r²SCAN+rVV10 run on Ruddlesden-Popper Sr4Ti3O10 with 2 La for Sr and 2 Na for Sr in 2 formula units, lowest arrangement found, stress-free, space group Pc (remark: not checked against measurements; the Ruddlesden-Popper cell can't hold tilts that may lower it; its symmetry isn't settled) finished: mean distance between titanium and its coordinating neighbours = 1.935 Å, d_min of Ti bonds = 1.768 Å, Ti effective coordination number = 5.6, largest Ti displacement magnitude u_max from ideal positions = 0.25 Å, largest O displacement magnitude u_max from ideal positions = 0.37 Å